[rev-vdW-DF2] rhombohedral copper disulphide (CuS2) [R3m]: mass density = 3.54 g cm⁻³, signed distance to the hull of all other phases (positive above) = 270 meV/atom, DOS at the Fermi level = 0.54 per eV per atom; vs experimental value: CuS2 (pyrite type, Pa-3): density = 4.24 g/cm³